First-principles data

TiTaAlC (P6_3mc) was studied in r2SCAN+SOC, where its electronic density of states near the Fermi level (within about 0.2 eV) equals 0.335 states/eV per atom.
Within DFT-PBEsol, Zr2CO (Pmma) (at the lattice parameters of Zr2CN) is found to have an electronic density of states near the Fermi level (within about 0.2 eV) of 0.251 states/eV per atom.
Within hybrid DFT (HSE06), WPdNi2Ge2 (P4mm) is found to have an electronic density of states near the Fermi level (within about 0.2 eV) of 0.438 states/eV per atom, a GH of 65.08 GPa, a VRH-averaged elastic modulus E of 176.6 GPa, an elastic constant C11 of 250.8 GPa, an elastic constant C12 of 184.8 GPa and an elastic constant C13 of 167.2 GPa.
Within hybrid DFT (HSE06), ordered Sn0.25Ge0.75 (P3m1) (-1% uniaxial deformation along [11-20]) is found to have an electronic density of states near the Fermi level (within about 0.2 eV) of 0.018 states/eV per atom.
La3RuSb (Pm-3m) was studied in HISS, where its electronic density of states near the Fermi level (within about 0.2 eV) equals 0.691 states/eV per atom, its GH equals 22.62 GPa, its VRH-averaged elastic modulus E equals 59.90 GPa, its ν_VRH equals 0.324, its polycrystalline P-wave velocity equals 3.608 km s⁻¹ and its transverse sound velocity vt of the polycrystalline aggregate equals 1.841 km s⁻¹.
Al3B2NAs4 (R3m) (at the lattice parameters of Ga3B2NAs4) was studied in vdW-DF-cx, where its electronic density of states near the Fermi level (within about 0.2 eV) equals 0.051 states/eV per atom.
Within PBEsol+D3(BJ), SnSTe (P6_3mc) (+1% uniaxial deformation along [1-100]) is found to have an electronic density of states near the Fermi level (within about 0.2 eV) of 0.293 states/eV per atom.
Within DFT-PBEsol, In2B3As3Sb2 (Imm2) (at 16 GPa) is found to have an electronic density of states near the Fermi level (within about 0.2 eV) of 0.351 states/eV per atom.
Within hybrid DFT (HSE06), HfCu3 (Pm-3m) (on the lattice of VCu3) is found to have an electronic density of states near the Fermi level (within about 0.2 eV) of 0.715 states/eV per atom and a Fermi-surface average of vF of 4.229 10⁵ m/s.
Within WC, Au2SbCuIn2 (P-4m2) is found to have an electronic density of states near the Fermi level (within about 0.2 eV) of 0.326 states/eV per atom.
Within r2SCAN+rVV10, WAu3 (P6_3/mmc) is found to have an electronic density of states near the Fermi level (within about 0.2 eV) of 0.791 states/eV per atom.
Pb3CGe2 (I-4m2) was studied in r2SCAN-L, where its electronic density of states near the Fermi level (within about 0.2 eV) equals 0.312 states/eV per atom.
TlInS (Cmcm) was studied in optB88-vdW, where its electronic density of states near the Fermi level (within about 0.2 eV) equals 0.151 states/eV per atom.
Within hybrid DFT (HSE06), AuCuAl (P3m1) is found to have an electronic density of states near the Fermi level (within about 0.2 eV) of 0.205 states/eV per atom and a Fermi-surface average of vF of 11.98 10⁵ m/s.
Within DFT-PBEsol, W2IrNi (Pmm2) (-1.5% uniaxial deformation along [100]) is found to have an electronic density of states near the Fermi level (within about 0.2 eV) of 0.644 states/eV per atom, a Fermi-surface average of vF of 4.308 10⁵ m/s, an E_strain of 5.001 meV per atom and a stress along the uniaxial loading direction (positive for tension) of -7.661 GPa.
L12 TiNi3 (Pm-3m) was studied in DFT-PBEsol, where its electronic density of states near the Fermi level (within about 0.2 eV) equals 0.458 states/eV per atom, its Fermi-surface average of vF equals 1.988 10⁵ m/s, its GH equals 109.9 GPa, its VRH-averaged elastic modulus E equals 281.9 GPa, its elastic constant C11 equals 325.2 GPa and its elastic constant C12 equals 162.0 GPa.
Within hybrid DFT (HSE06), CuAgPb2N2O2 (Pm) (remark: doubtful: it relaxed to a cell whose proportions differ from the given one's by over 8%) is found to have an electronic density of states near the Fermi level (within about 0.2 eV) of 0.045 states/eV per atom.
Within HSEsol, PdNiSn4 (P4/mmm) (at 2 GPa) is found to have an electronic density of states near the Fermi level (within about 0.2 eV) of 0.313 states/eV per atom.
Within r2SCAN+SOC, TaAgGa (P4/nmm) (on the lattice of VAgGa) is found to have an electronic density of states near the Fermi level (within about 0.2 eV) of 0.504 states/eV per atom.
ordered PbGe0.25Sn0.75 (Cm) was studied in DFT (LDA), where its electronic density of states near the Fermi level (within about 0.2 eV) equals 0.208 states/eV per atom.
TiSe2 (I41/amd) was studied in SOGGA, where its electronic density of states near the Fermi level (within about 0.2 eV) equals 0.451 states/eV per atom.
BaFeO3 (Pm-3m) (-0.75% biaxial strain in the (001) plane) was studied in PBEsol+SOC, where its electronic density of states near the Fermi level (within about 0.2 eV) equals 0.231 states/eV per atom, its maximum spin magnetic moment on a single atom equals 2.779 μ_B and its largest single-atom μ_orb (magnitude) equals 0.026 μ_B.
Within LDA+SOC, TiZn3 (P6_3/mmc) is found to have an electronic density of states near the Fermi level (within about 0.2 eV) of 0.510 states/eV per atom.
Sc2NiSb (Amm2) was studied in DFT (LDA), where its electronic density of states near the Fermi level (within about 0.2 eV) equals 0.626 states/eV per atom and its Fermi-surface average of vF equals 2.879 10⁵ m/s.